1. ferroelectric Pca2_1 Hf0.5Zr0.5O2(001) film sandwiched between Mo(110) electrodes under short-circuit conditions, film of 8 cation layers, cation-ordered alloy, lattice-matched bcc Mo, sharp interfaces and one domain, cubic fluorite as the P = 0 reference, first metal plane of the top electrode made of Al, P down, away from the top interface: r2SCAN+rVV10 (remark: not checked against measurements; an electrode reconstructed) shift of the top interface's electron barrier from the unmodified interface's -0.29 eV
2. ferroelectric Pca2_1 Hf0.5Zr0.5O2(001) film sandwiched between W(110) electrodes under short-circuit conditions, film of 8 cation layers, cation-ordered alloy, lattice-matched bcc W, sharp interfaces and one domain, cubic fluorite as the P = 0 reference, first metal plane of the top electrode made of Pt, P down, away from the top interface: TASK on r2SCAN+rVV10 geometries (remark: not checked against measurements; an electrode reconstructed) shift of the top interface's electron barrier from the unmodified interface's 0.75 eV
3. a shorted capacitor of wurtzite Al0.67Sc0.33N (0001) between Ti-ended TiN(111) electrodes, 8 cation planes thick, ordered alloy with zigzag chains of the rarer cation, rock-salt TiN strained to fit the film, abrupt single-domain model, with Ru in place of the metal of the electrode's first plane at its top interface, polarized away from the top interface: TASK on r2SCAN+rVV10 geometries (remark: not checked against measurements; the electrode is strained by up to 5.6%; an electrode reconstructed) shift of the top interface's electron barrier from the unmodified interface's 1.12 eV
4. short-circuited metal-insulator-metal stack (metal: Mo(110), insulator: wurtzite Al0.67Sc0.33N(0001)), 8 cation planes thick, ordered alloy with zigzag chains of the rarer cation, bcc Mo strained to fit the film, abrupt single-domain model, with Nb in place of the metal of the electrode's first plane at its top interface, polarized toward the top interface: PBEsol on r2SCAN+rVV10 geometries (remark: not checked against measurements) shift of the top interface's electron barrier from the unmodified interface's -0.07 eV